## Nb$_4$SnSe$_8$ [No. 216]
r2SCAN results
cell length a: 10.65 Å

## ordered CdS$_{0.2}$Se$_{0.8}$ [No. 71], (100) slab, film thickness 7.9 Å
r2SCAN results
mean distance to the closest neighbouring atom: 2.630 Å
slab thickness d between the centres of the outermost atoms: 6.387 Å
separation of the closest pair of atoms: 2.544 Å